Simulation summary

* AlN(101̄0) with one OH on each surface Al atom and one H on each surface N atom, N atom (in C8H25HfN4; bonded to H, 2 C and Hf) of reacted Hf(NMe2)4 (split into C6H18HfN3 (on O) and C2H7N (with H from the slab, with no bond to the surface)), adsorbate coverage of 1.08 per nm²: HSE06 ΔSCF on r²SCAN+rVV10 geometries (remark: its lab check passed, but had no case like this; the surface is metastable, as it has a lower form; other products may be lower) core-level N 1s binding energy (from the vacuum level of the adsorbate-free surface, calibrated to one measured line) 404.26 eV, core-level N 1s binding-energy shift (relative to the substrate's own line) 2.37 eV
* GaN (space group P63mc) doped with 1.2×10²¹ cm⁻³ Mn (2.78% of the Ga sublattice), periodically repeated neutral impurity with 3m point symmetry, at the pure host's r2SCAN lattice constants, SOC not included: HSE06 on r²SCAN geometries (remark: not checked against measurements) magnetic moment per dopant 4 μB, magnetic moment on Mn 3.91 μB, magnetic moment on Mn's neighbors -0.20 μB
* first transition state in the aqueous cleavage of the Si-C bond of Si(OH)2F-CH2SiH3 (a cluster model of SiC or SiCO) by OH⁻ with N(CH3)4⁺, 3 further explicit waters, etchant at 1 mol/L, its parts already together, associative path; at this point: Si-O forms: B3LYP-D4/C-PCM Si-C distance (bond to the leaving group) 1.859 Å, magnitude of the imaginary frequency 92 cm-1, Si-O distance (forming bond) 2.570 Å, angle between the forming bond and the bond to the leaving group 82 degrees
* Al₂SiO₅/GaN(0001) interface with a nearby oxygen vacancy, a-Al₂SiO₅/GaN(0001̄) N-face, interface 2, 4.8 Å into the a-Al₂SiO₅, site bonded to 3 Al: HSE06 (remark: one site in one model; one charge is only metastable; includes a wider rearrangement of the stack; not converged with the cell's size; a lower structure may be missing; this method missed its lab check) transition level above valence band of GaN (+2/+1) 5.13 eV, transition level below conduction band of GaN (+2/+1) -1.92 eV, transition level above valence band of amorphous Al2SiO5 (+2/+1) 6.01 eV, transition level below conduction band of amorphous Al2SiO5 (+2/+1) -0.29 eV
* amorphous InGaZnO₄ with a surface OH density of 6.9 nm⁻², band of the Al-O stretch of O bonded to Al, In and Zn (mixed with the Zn-O stretch of O bonded to Al, In and Zn; the higher in wavenumber of 2 such; one mode per cell) at the reacting site after the step O-H* + O-AlCl2* → (O)2AlCl* + HCl (earlier: AlCl3 monomer binds at O-H and loses Cl as HCl), cell area 1.2 nm²: r²SCAN+rVV10 (remark: such values missed their lab check in r2SCAN+rVV10; one small patch, and a learned potential made the glass; other bonds also changed, which the equation doesn't show; the product may have lower forms) harmonic wavenumber 659 cm-1, harmonic wavenumber with D in place of H 661 cm-1
* protolytic elimination of HCl from SiH₂Cl₂ + CH₃C(O)OH to form SiH₂ClOC(CH₃)(O) in the gas phase: ωB97M-V//ωB97X-D3(BJ) Eckart tunneling factor at the highest transition state (100 °C) 1, Eckart tunneling factor at the highest transition state (200 °C) 1, Eckart tunneling factor at the highest transition state (300 °C) 1, Eckart tunneling factor at the highest transition state (400 °C) 1
* HfO₄Zr (Pc), N_O–Ti_Hf complex, ferroelectric orthorhombic phase with alternating (001) planes of Hf and Zr, q = +1, at the O site neighboring 2 Hf at 2.04–2.14 Å and 1 Zr at 2.17 Å: r2SCAN (remark: such values missed their lab check, which had only other elements) initial-state Zr 3d binding-energy shift from the perfect crystal (one atom 2.8 Å from the defect's centre) 0.12 eV, initial-state Hf 4f binding-energy shift from the perfect crystal (one atom 3.0 Å from the defect's centre) 0.03 eV, initial-state Zr 3d binding-energy shift from the perfect crystal (one atom 3.4 Å from the defect's centre) 0.11 eV
* monoclinic HfO₂ (P2₁/c, #14), Tc on the Hf site, charge -2, spin 1/2, about C1 symmetry, nucleus: O with 2 Hf at 2.00 to 2.03 Å and 1 Tc at 2.07 Å, 2.07 Å from the atom with the most spin: PBEsol on HSE06 geometries isotropic ¹⁷O hyperfine coupling a 0.58 MHz, axial ¹⁷O hyperfine coupling b (A∥ = a + 2b) -4.96 MHz, quadrupole coupling eQVzz/h of ¹⁷O -2.26 MHz, net spin on the atom (in its Voronoi cell) 0.037 electrons
* IrO₂(101)/PbZr₀.₅Ti₀.₅O₃(001)/IrO₂(101) capacitor (P4mm film, O-terminated electrodes) under short-circuit conditions, 11 cation planes thick, ending in (Zr,Ti)O2, ordered alloy, rutile IrO2 strained to fit the film, abrupt single-domain model: spin-polarized r²SCAN+rVV10 on geometries relaxed without spin (remark: the same calculation in r2SCAN+rVV10 missed its lab check; the electrode is strained by up to 5.9%; an electrode reconstructed; includes any change in the interface's bonding) change in the electron barrier on polarization switching (pointing away from the electrode minus toward it) 1.14 eV
* CH₃CHCH₂ adsorbate on delta-Ni₂Si(100) indexed with b < a < c, Ni termination, precovered with Si at 13.4 nm⁻², surface cell area 1.05 nm²: rev-vdW-DF2 (remark: this method missed its lab check on clean surfaces; the surface itself rearranges) adsorption energy (negative if bound) -1.77 eV, change in adsorption energy from the clean surface (positive if weaker) -0.39 eV
* monoclinic O₂Zr, Ga_Zr–Sc_Zr complex, charge -1, spin 1/2, about C1 symmetry, nucleus: Ga with 6 O at 1.92 to 2.11 Å, part of the defect, 2.11 Å from the atom with the most spin: HSE06 (remark: this charge is never the stable one) quadrupole coupling eQVzz/h of ⁶⁹Ga 20.6 MHz, field-gradient asymmetry η 0.41, net spin on the atom (in its Voronoi cell) -0.007 electrons, net s spin on the atom (in its PAW sphere) -0.003 electrons, net p spin on the atom (in its PAW sphere) -0.006 electrons, net d spin on the atom (in its PAW sphere) -0.001 electrons
* amorphous Ga-Zn oxide (Ga:Zn = 1:5), Zn atom (with a share of the trapped electrons; neighbours O at 1.99, 1.99 and 2.00 Å; nearest metal Ga at 2.38 Å; 2.64 Å from the defect) at an O vacancy holding one H (charge -1; as H on metal; the missing O was bonded to 1 Ga and 3 Zn; nearest metals Ga at 1.7 Å, Zn at 1.8 Å, Zn at 2.3 Å, Zn at 2.6 Å and Zn at 3.1 Å): r2SCAN (remark: such values missed their lab check; a learned potential made the glass; it may ionize in a larger cell; metals trap two of the electrons, and in HSE06 such forms are almost never as stable as charge +1) quadrupole coupling C_Q of ⁶⁷Zn -9.7 MHz, field-gradient asymmetry η 0.55